Simulation summary

Task: estimate the r2SCAN meta-GGA result for Nb3W2Mo [Imma].
Answer: bare plasma frequency ω_pl 7.59 eV, v_F,rms 8.32 ×10⁵ m/s, ρλ 7.41 ×10⁻¹⁶ Ω m², minimum unscreened plasma frequency 6.98 eV, maximum plasma frequency 8.08 eV and resistivity scaling figure of merit ρλ for the best axis 6.58 ×10⁻¹⁶ Ω m²

Q: What does r2SCAN meta-GGA give for Ni6Si2P [P-62m]?
A: The bare plasma frequency ω_pl is 4.02 eV, the v_F,rms is 5.65 ×10⁵ m/s, the ρλ is 18.0 ×10⁻¹⁶ Ω m², the minimum unscreened plasma frequency is 3.68 eV, the maximum plasma frequency is 4.18 eV and the resistivity scaling figure of merit ρλ for the best axis is 16.1 ×10⁻¹⁶ Ω m².

Q: What does r2SCAN+rVV10 give for Zr5Te8 [C2/m]?
A: The bare plasma frequency ω_pl is 2.20 eV, the v_F,rms is 3.53 ×10⁵ m/s, the ρλ is 37.4 ×10⁻¹⁶ Ω m², the minimum unscreened plasma frequency is 1.23 eV, the maximum plasma frequency is 2.56 eV and the resistivity scaling figure of merit ρλ for the best axis is 27.5 ×10⁻¹⁶ Ω m².

Task: estimate the r2SCAN meta-GGA result for tetragonal barium palladium arsenide BaPd6As2 [P4/mmm].
Answer: bare plasma frequency ω_pl 3.30 eV, v_F,rms 3.49 ×10⁵ m/s, ρλ 17.1 ×10⁻¹⁶ Ω m², minimum unscreened plasma frequency 2.72 eV, maximum plasma frequency 3.55 eV and resistivity scaling figure of merit ρλ for the best axis 14.3 ×10⁻¹⁶ Ω m²

Q: What does r2SCAN meta-GGA give for AgZn6Ga5 [Pmmm]?
A: The bare plasma frequency ω_pl is 7.15 eV, the v_F,rms is 11.1 ×10⁵ m/s, the ρλ is 11.3 ×10⁻¹⁶ Ω m², the minimum unscreened plasma frequency is 6.04 eV, the maximum plasma frequency is 7.95 eV and the resistivity scaling figure of merit ρλ for the best axis is 9.24 ×10⁻¹⁶ Ω m².

Q: What does r2SCAN meta-GGA give for RuRh5 [P4/mmm]?
A: The bare plasma frequency ω_pl is 8.18 eV, the v_F,rms is 5.51 ×10⁵ m/s, the ρλ is 4.29 ×10⁻¹⁶ Ω m², the minimum unscreened plasma frequency is 6.91 eV, the maximum plasma frequency is 8.75 eV and the resistivity scaling figure of merit ρλ for the best axis is 3.77 ×10⁻¹⁶ Ω m².

Q: What does r2SCAN+rVV10 give for rhombohedral silver niobium vanadium sulfide AgNb3VS8 [R3m]?
A: The bare plasma frequency ω_pl is 1.95 eV, the v_F,rms is 2.63 ×10⁵ m/s, the ρλ is 39.9 ×10⁻¹⁶ Ω m², the minimum unscreened plasma frequency is 0.15 eV, the maximum plasma frequency is 2.38 eV and the resistivity scaling figure of merit ρλ for the best axis is 26.7 ×10⁻¹⁶ Ω m².

Q: What does r2SCAN meta-GGA give for LaHfGe3 [P63/mmc]?
A: The bare plasma frequency ω_pl is 3.17 eV, the v_F,rms is 6.25 ×10⁵ m/s, the ρλ is 32.0 ×10⁻¹⁶ Ω m², the minimum unscreened plasma frequency is 3.04 eV, the maximum plasma frequency is 3.23 eV and the resistivity scaling figure of merit ρλ for the best axis is 31.7 ×10⁻¹⁶ Ω m².